DFT results

clean NiSi(010) surface (indexed in Pnma with b as the shortest axis), surface Si atom (bonded to H, 4 Ni and Si; 0.1 Å above the adsorbate-free surface's top heavy atom) beside reacted GeH4 (split into GeH3 (on Ni and Si) and H (on Si)), areal coverage of 0.89 per square nanometer
functional: r2SCAN+rVV10
remark: the thin slab distorts; the surface is metastable, as it has a lower form; other products may be lower
bond length Si-H: 1.50 Å
shortest bond length Si-Ni: 2.27 Å
longest bond length Si-Ni: 2.46 Å
bond length Si-Si: 2.46 Å

Si<sub>3</sub>N<sub>4</sub>(0001) (β phase, NH<sub>2</sub>: 6.0 nm⁻², NH: 6.0 nm⁻²), Si atom (in C4H13N2Si; bonded to H and 2 N, and to N of the surface) of the adsorbed product of the step N-H* + SiH(NMe2)3 → N-SiH(NMe2)2* + HNMe2, areal coverage of 0.67 per square nanometer
functional: r2SCAN+rVV10
remark: the product may have lower forms
bond length Si-H: 1.49 Å
bond length Si-N: 1.72 Å
bond length Si-N (to the surface): 1.71 Å
height above the adsorbate-free surface's top heavy atom: 1.6 Å

bare AlN(10-10), Si atom (bonded to H and 3 N) of intact adsorbed SiH(NMe2)3, coverage 1.08 per nm²
functional: r2SCAN+rVV10
remark: at best metastable, as a reacted form is lower
bond length Si-H: 1.46 Å
shortest bond length Si-N: 1.71 Å
longest bond length Si-N: 1.80 Å
height above the adsorbate-free surface's top heavy atom: 2.6 Å

pristine (0001) facet of α-phase Al<sub>2</sub>O<sub>3</sub>, Si atom (in C2H7Si; bonded to H and 2 C, and to O of the surface) of reacted SiHMe3 (split into C2H7Si (on Al and O) and CH3 (on Al)), areal coverage of 0.73 per square nanometer
functional: r2SCAN+rVV10
remark: other products may be lower
bond length Si-H: 1.57 Å
bond length Si-C: 1.86 Å
bond length Si-O (to the surface): 1.68 Å
height above the adsorbate-free surface's top heavy atom: 1.8 Å

bare monoclinic ZrO2(-111), Si atom (in Cl2HSi; bonded to H and 2 Cl, and to O of the surface) of reacted SiHCl3 (split into Cl2HSi (on O and Zr) and Cl (on Zr)), coverage 0.75 per nm²
functional: r2SCAN+rVV10
remark: other products may be lower
bond length Si-H: 1.46 Å
shortest bond length Si-Cl: 2.08 Å
longest bond length Si-Cl: 2.09 Å
bond length Si-O (to the surface): 1.60 Å
height above the adsorbate-free surface's top heavy atom: 1.6 Å

OH/H-terminated Si(100)-(2×1) (one of each per dimer, all OH on the same side of the dimer row), surface Si atom (bonded to H and 2 Si, and to O of the adsorbate; 1.4 Å below the adsorbate-free surface's top heavy atom) beside reacted N2O (split into N2 (with no bond to the surface) and O (on Si)), areal coverage of 0.85 per square nanometer
functional: r2SCAN+rVV10
remark: other products may be lower
bond length Si-H: 1.49 Å
bond length Si-Si: 2.35 Å
bond length Si-O (to the adsorbate): 1.66 Å

bare C54-phase TiSi<sub>2</sub>(001), surface Si atom (bonded to H, Si and 4 Ti; level with the adsorbate-free surface's top heavy atom) beside reacted HBr (split into Br (on Ti) and H (on Si and Ti)), areal coverage of 0.64 per square nanometer
functional: r2SCAN+rVV10
remark: the thin slab distorts; the surface is metastable, as it has a lower form; other products may be lower
bond length Si-H: 1.66 Å
bond length Si-Si: 2.53 Å
shortest bond length Si-Ti: 2.61 Å
longest bond length Si-Ti: 2.99 Å

pristine NiAl (110) facet, Si atom (bonded to H and 3 C) of intact adsorbed SiHMe3, areal coverage of 1.08 per square nanometer
functional: r2SCAN+rVV10
bond length Si-H: 1.54 Å
bond length Si-C: 1.86 Å
height above the adsorbate-free surface's top heavy atom: 3.2 Å

pristine CoSi<sub>2</sub>(111) terminated by a complete Si–Co–Si triple layer, surface Si atom (bonded to H, 3 Co and 2 Si, and to Al of the adsorbate; level with the adsorbate-free surface's top heavy atom) beside reacted AlH3(NMe3) (split into C3H11AlN (on Co and Si) and H (on Co)), areal coverage of 0.91 per square nanometer
functional: r2SCAN+rVV10
remark: other products may be lower
bond length Si-H: 1.60 Å
shortest bond length Si-Co: 2.25 Å
longest bond length Si-Co: 2.30 Å
shortest bond length Si-Si: 2.55 Å
longest bond length Si-Si: 2.58 Å
bond length Si-Al (to the adsorbate): 2.56 Å

clean Rh(111), Si atom (in SiH; bonded to H, and to 3 Rh of the surface) of reacted SiH3 (split into SiH (on Rh) and 2 × H (on Rh)), areal coverage of 1.01 per square nanometer
functional: r2SCAN+rVV10
remark: other products may be lower
bond length Si-H: 1.49 Å
bond length Si-Rh (to the surface): 2.28 Å
height above the adsorbate-free surface's top heavy atom: 1.7 Å